Computed values

tetragonal Sr2CdAlBi4 [I-4m2, tetragonal] by LAK (remark: doubtful: it includes the strain energy of another functional's geometry) → formation enthalpy -0.3 eV atom⁻¹